baddeleyite (zirconia), Zn at the Zr position, charge -1, spin 1/2, about C1 symmetry, nucleus: Zr with 7 O at 2.02 to 2.33 Å, 4.67 Å from the atom with the most spin; DD-PBE0 on HSE06 geometries (remark: this charge is never the stable one; the isotropic part lacks core polarization); b(⁹¹Zr) (axial hf coupling, A∥ = a + 2b) -1.24 MHz